Calculated properties

compound & case & functional & remark & slab energy in excess of the bulk crystal divided by the total area of both surfaces [J/m^2] & E_rel (reference: bulk monoclinic P21/c) [meV per cation] \\
\hline
polar o-phase (Pca21) Hf0.5Zr0.5O2 (011) film with 12 layers of metal ions and vacuum on both sides & adsorbate-free, polar along c, Hf and Zr ordered in alternate layers & PBEsol on r²SCAN+rVV10 geometries & not checked against measurements; includes the effect of the field from its faces' net charge; it may have no barrier to the lower form; only metastable & 1.894 & 424.5 \\